compound & functional & mean atomic volume [Å³/atom] \\
\hline
B2 PtAl & WC & 14.4 \\